We ran r2SCAN+rVV10 on a full inhibitor layer of butylsilane (bound by SiH3(nBu) → SiC4H11* + ½ H2) on bare Cu(111) (1.48 nm² cell, 6.1 molecules per nm²) (remark: a denser layer of further products may form) and found that its average Si-Cu distance in the surface bonds is 2.40 Å, its mean charge of a molecule's largest adsorbed fragment from Bader analysis is -0.04 e and its difference in cell dipole moment, inhibited minus uninhibited surface (positive if its positive end points outward) is 1.17 e Å.